[r²SCAN] monoclinic BaIr₂As₂ [C2/c, monoclinic]: average partial charge on barium by Bader partitioning = 1.36 e, average partial charge on iridium by Bader partitioning = -0.62 e, average partial charge on arsenic by Bader partitioning = -0.06 e